First-principles data

Calculations on CH8CuN2O5P2 (space group C2/c, #15) with r2SCAN+rVV10 yield a 11 component of the elastic stiffness tensor in Voigt notation of 21.5 GPa, a 12 component of the elastic stiffness tensor in Voigt notation of 11.7 GPa, a 13 component of the elastic stiffness tensor in Voigt notation of 13.3 GPa, a 22 component of the elastic stiffness tensor in Voigt notation of 68.3 GPa, a 23 component of the elastic stiffness tensor in Voigt notation of 20.5 GPa and a 33 component of the elastic stiffness tensor in Voigt notation of 62.7 GPa.